Task: estimate the HSE06-D3(BJ)//r2SCAN+rVV10 result for the etch step (*Si)2(*SiBr)SiBr + HBr(g) → (*Si)2SiBr2 + *SiHBr (HBr breaking the Si-Si dimer bond) on Si(100)-(2×1), with one Br on each dimer atom (1.18 nm² cell) (remark: not checked against measurements).
Answer: E_ads of the reactant prior to reaction (more negative = stronger binding) -0.23 eV and energy of the product relative to the separated reactants 0.40 eV

Task: estimate the r2SCAN molecular dynamics result for a recoiling Mg atom in MgO [Fm-3m] (bonded to 6 O, 184-atom cell at 0 K, kicked along [-1 -0.15 0.14], 12° from pointing at a bonded neighbour, on a line that passes 0.4 Å from the O atom 2.0 Å ahead) (remark: this method missed its lab check in oxides; from the kinematics of one head-on collision with a free atom).
Answer: minimum incident Xe ion energy to transfer the threshold displacement energy (any surviving defect) 147 eV and threshold electron energy for any lasting knock-on damage 556 keV